{"compound": "ordered ZnS0.8Te0.2", "space_group": "I-4m2, #119", "method": "DFT-PBEsol", "electron effective mass [m₀]": 0.15}
{"compound": "Sr2La2O2Te3", "space_group": "C2/m", "method": "DFT-HSE06", "remark": "without LO-TO splitting", "top zone-centre optical mode [cm^-1]": 537}
{"compound": "HfRhPtZn", "space_group": "I-4m2", "method": "MACE-MPA-0 (machine-learned potential)", "formation energy from the elements [eV/atom]": -0.9}
{"compound": "MnNb3", "space_group": "Cmmm, #65", "method": "r2SCAN+rVV10", "cell volume per atom [Å^3/atom]": 16}
{"compound": "GaIn2Cd3P3Se3", "space_group": "Cm, #8", "system": "at 3 GPa", "method": "DFT-HSE06", "cell volume per atom [Å^3/atom]": 25}
{"compound": "ordered In0.5Ga0.5P0.75As0.25", "space_group": "Cmm2, #35", "method": "DFT-r2SCAN", "remark": "doubtful: differences from other cells or methods may come from unequal k-meshes, smearings or other settings", "average linear CTE at room temperature [10⁻⁶/K]": 5.000, "Gruneisen gamma at room temperature": 0.694}
{"compound": "LuAt3", "space_group": "Cmcm, #63", "system": "on the lattice of LaAt3", "method": "HSE06+D3(BJ)", "remark": "without LO-TO splitting", "top zone-centre optical mode [cm^-1]": 120}
{"compound": "Al7P2As3Sb2", "space_group": "R3m, #160", "method": "DFT-HSE06", "theoretical E_g (direct) [eV]": 1.356}